{"compound": "ScBiSn2Se2S3", "space_group": "Cm", "method": "PET-OMat-S (machine-learned potential)", "ΔE_f [eV atom⁻¹]": -0.75}
{"compound": "Te2Se", "space_group": "P-3m1", "method": "DFT-LDA", "ΔE_f [eV atom⁻¹]": 0.00}
{"compound": "Al4GaN5", "space_group": "I4/m", "method": "DFT (PBEsol)", "lowest optical phonon frequency at Γ (imaginary shown as negative) [cm^-1]": 236.2, "orientationally averaged electronic relative permittivity ε_r,∞": 5.612, "polarization-averaged long-wavelength refractive index": 2.369, "birefringence n_∥ − n_⊥ relative to the optic axis": 0.014}
{"compound": "ZnAlMn2", "space_group": "P4/mmm", "method": "DFT (PBEsol)", "bulk modulus K [GPa]": 136}
{"compound": "AuKRbP", "space_group": "P21/m", "method": "SevenNet-l3i5 (machine-learned potential)", "Hill shear modulus [GPa]": 7.27, "Hill Young's modulus E_H [GPa]": 19.13, "Poisson's ratio ν_H in the Hill approximation": 0.316, "polycrystalline longitudinal elastic wave velocity v_l [km/s]": 2.393, "transverse sound velocity v_t of the polycrystalline aggregate [km/s]": 1.240, "Debye temperature (elastic) [K]": 131.6}
{"compound": "Mo3HfC2N2", "space_group": "C2/m", "method": "r2SCAN meta-GGA", "ΔE_f [eV atom⁻¹]": -0.50}
{"compound": "Hg6Ca2S5Se3", "space_group": "P3m1", "method": "r2SCAN meta-GGA", "volume per atom [Å³/atom]": 28.7}
{"compound": "niccolite (nickel monoarsenide)", "system": "(10-10)-plane biaxial strain: +3%", "method": "r2SCAN meta-GGA", "lowest optical phonon frequency at Γ (imaginary shown as negative) [cm^-1]": 105.0}
{"compound": "NaP3O8", "space_group": "C2/m", "method": "HSE06 hybrid DFT", "volume per atom [Å³/atom]": 11.4}
{"compound": "Al2PtRh", "space_group": "P4/mmm", "method": "vdW-DF2", "calculated energy band gap [eV]": 0.00}
{"compound": "NbTiSb", "space_group": "I4mm", "method": "r2SCAN+rVV10", "N(E) within ~0.2 eV of E_F [states/eV per atom]": 0.553, "average Fermi velocity [10⁵ m/s]": 3.891}
{"compound": "LaMnNP", "space_group": "P4/nmm", "method": "r2SCAN meta-GGA", "remark": "doubtful", "volume per atom [Å³/atom]": 15.0}
{"compound": "CrFe2Ru", "space_group": "P4mm", "method": "r2SCAN meta-GGA", "remark": "not the ground state; doubtful: it includes the strain energy of another functional's geometry", "relative total energy (I4/mmm phase taken as zero) [meV per atom]": -83.66}
{"compound": "Co2RhSc3", "space_group": "I4/mmm", "system": "4.5 GPa", "method": "DFT (PBEsol)", "volume per atom [Å³/atom]": 14.7}
{"compound": "AlPt7", "space_group": "Fm-3m", "system": "2 GPa", "method": "DFT-LDA", "volume per atom [Å³/atom]": 14.5}
{"compound": "GaMn2Nb", "space_group": "Fm-3m", "system": "AFM stacking of FM (110) layers", "method": "LDA+SOC", "remark": "doubtful: it includes the strain energy of another functional's geometry", "E − E_FM (FM-initialized reference) [meV per Mn atom]": 39.22}
{"compound": "Al4GaAs5", "space_group": "I-4m2", "system": "uniaxially strained by +2% along [110]", "method": "r2SCAN meta-GGA", "hole effective mass (harmonic mean over directions) [m_e]": 0.244, "strain-induced change in total energy [meV per atom]": 2.369, "uniaxial stress σ (positive in tension) [GPa]": 1.714}
{"compound": "CdPt2Sc", "space_group": "P4/mmm", "method": "r2SCAN meta-GGA", "theoretical density [g cm⁻³]": 13.22, "mean nearest-neighbor separation [Å]": 2.856, "lattice parameter a [Å]": 4.238, "unit-cell parameter c [Å]": 3.829, "Cd-site bond length averaged over the 12 nearest neighbours [Å]": 2.903}
{"compound": "PdLa4O8", "space_group": "Cmmm", "method": "GW (G0W0 from r2SCAN)", "calculated energy band gap [eV]": 3.12}
{"compound": "AgRb5As2", "space_group": "R-3m", "method": "DFT (PBEsol)", "ΔE_f [eV atom⁻¹]": -0.30}
{"compound": "Zr2SrBaO6", "space_group": "R3m", "method": "r2SCAN meta-GGA", "remark": "doubtful: the result may have an error that comes from the set-up or the analysis", "electron effective mass [m_e]": 0.52}
{"compound": "chalcopyrite cadmium tin diarsenide", "system": "+3% biaxial strain in (001), no Poisson relaxation", "method": "r2SCAN meta-GGA", "strain-induced change in total energy [meV per atom]": 17.37, "avg. in-plane stress (+ = tension) [GPa]": 3.186}
{"compound": "LuNbO4 (lutetium orthoniobate)", "space_group": "I41/amd", "method": "vdW-DF-C09", "electron effective mass [m_e]": 0.95}
{"compound": "W6Ni7", "space_group": "R-3m", "method": "r2SCAN-L", "N(E) within ~0.4 eV of E_F [states/eV per atom]": 1.072}